- rhombohedral MgZn₄Se₃Te₂ in #160, lattice parameters set to MgCd₄Se₃Te₂ values: PW91 (remark: doubtful: the gap is so narrow that the bands may be inverted) conduction-band effective mass 0.06 m0
- W₃MoS₇Te, freestanding sheet, +2.4% in-plane biaxial strain: GFN1-xTB (tight binding) conduction-band effective mass 0.46 m0
- orthorhombic Li₂Si₂O₅ in #37, (001) biaxial strain, ε = +1%: GLLB-SC conduction-band effective mass 0.60 m0
- triclinic Li₂BiPF₁₂ in #2, lattice parameters set to Li₂BiAsF₁₂ values: PBE (remark: doubtful) conduction-band effective mass 2.09 m0
- monoclinic YLuTa₂O₈ (yttrium lutetium tantalum oxide) in #3: mBJ conduction-band effective mass 2.60 m0
- monoclinic LaYO₃ (lanthanum yttrium oxide) in #12, -3% equibiaxial strain in (001), other strain components zero: r²SCAN conduction-band effective mass 1.25 m0
- PbZnSSe in P3m1: GLLB-SC conduction-band effective mass 0.15 m0
- wolframite-type ScNbO4 in P2/c, -1% biaxial strain in the (001) plane: rSCAN conduction-band effective mass 1.71 m0
- tetragonal YNbO₄ (yttrium niobium oxide) in #115: PBE (remark: doubtful) conduction-band effective mass 0.64 m0
- tetragonal Pb₂F₂ClBr in #99, [100] axis strained uniaxially by -1.5%: r²SCAN conduction-band effective mass 0.46 m0
- hexagonal BaSnGe₃O₉ in #188, +3.6% equibiaxial strain in (10-10), other strain components zero: PBEsol conduction-band effective mass 0.36 m0
- tetragonal Cs₃ZnCl₅ (cesium zinc chloride) in #140, +3% [110] uniaxial strain, lateral dimensions fixed: PBE conduction-band effective mass 0.43 m0
- trigonal YScAlN₃ (yttrium scandium aluminum nitride) in #156: PBEsol (remark: doubtful: the gap is so narrow that the bands may be inverted) conduction-band effective mass 0.27 m0
- delafossite CuInO₂ in #166: revPBE conduction-band effective mass 0.50 m0
- orthorhombic Ta₂O₅ (tantalum oxide) in #59, [010] axis strained uniaxially by +2.25%: PBEsol (remark: doubtful) conduction-band effective mass 0.42 m0
- tetragonal SrAgSH in #129, lattice parameters set to SrAgSF values: r²SCAN conduction-band effective mass 0.30 m0